Calculated properties

compound  system  functional  remark  isotropic hyperfine constant a of yttrium-89 [MHz]  anisotropic ⁸⁹Y hyperfine parameter b (A∥ = a + 2b) [MHz]
cubic O3Y2  point defect Fe_{Y}, charge 0, spin 5/2, on the Y site with 6 O at a mean 2.28 Å, about S6 symmetry, nucleus: Y with 6 O at 2.24 to 2.34 Å, 3.97 Å from the atom with the most spin, mean of 6 alike  PBEsol on HSE06 geometries  hardly checked against measurements for such a metal; the isotropic part lacks core polarization  -0.74  -0.14